Computed values

With r²SCAN, we obtain for Nb_Ga in hexagonal gallium mononitride a distance from the Nb atom to its nearest neighbour, N (charge +2) of 1.96 Å, a displacement of the Nb atom from the lattice site (charge +2) of 0.04 Å, a distance from the Nb atom to its nearest neighbour, N (charge +1) of 1.99 Å, a displacement of the Nb atom from the lattice site (charge +1) of 0.11 Å, a distance from the Nb atom to its nearest neighbour, N (charge 0) of 2.07 Å and a displacement of the Nb atom from the lattice site (charge 0) of 0.18 Å.